Simulation summary

Q: What does DFT (LDA) give for the (110) surface of Mo4Cr5 (space group I4/mmm) (18.9 Å film) (remark: doubtful: it includes the strain energy of another functional's geometry)?
A: The surface energy is 3.21 J/m².